Fe₇Co₂Al₃ (No. 12) | r2SCAN (remark: doubtful: it includes the strain energy of another functional's geometry) | E_rel (reference: Immm ordering, 67% unlike pairs) -69.41 meV atom⁻¹